## AlGe4 (space group I41/a, #88)
DFT-r2SCAN results
computed band gap: 0.0 eV